First-principles data

Crystal  Space group  Case  Functional  Result
trigonal MgCdZnO₃  P3m1  -0.75% axial strain in the [11̄00] direction  DD-r2SCANH  calculated energy gap 2.29 eV
Na4Mg2Zn2Sb3As  Fmm2  -  DFT (r2SCAN)  enthalpy of formation -0.45 eV atom⁻¹